Simulation summary

* a free-standing (100) film of 6 cation layers cut from polar orthorhombic (Pca21) Hf0.5Zr0.5O2, polar axis c, Hf and Zr in alternate planes, 1×2 cell, bare, doped with 1 Ca for Hf and 1 O vacancy per 51 Å² cell, dopants in the middle layers: LDA on r2SCAN+rVV10 geometries (remark: not checked against measurements; the doped film is only metastable; includes a rearrangement of a face) energy of solution per Ca ion, rock-salt CaO taken up, monoclinic HfO2 given off 1.063 eV per Ca